First-principles data

| formula | system | theory | remark | volume/cation [Å^3] | lattice constant ratio (c/a) | total magnetization of the cell, spin only, initialized ferromagnetically [Bohr magnetons] |
|---|---|---|---|---|---|---|
| layered hexagonal GaN doped with 25 cat% Cr, held flat | fully relaxed Ga36Cr12N48 supercell, one special quasi-random structure | r²SCAN+rVV10 | an electronic state is unsure | 21.81 | 1.322 | 36 |